[GGA-PBEsol] zinc-blende InAs (F-43m), vacancy on As's site, charge +1 (remark: a lower structure may have been missed; this charge state may not be the stable one): distance from the vacant site to In (the 2 nearest In) = 2.15 Å, distance from the vacant site to In (the 3rd to 4th nearest In) = 3.11 Å